Calculated properties

Compound	Space group	Functional	Volume [Å³ per atom]
ordered Mg0.125Zn0.875O	Cm, No. 8	HSE06	11.9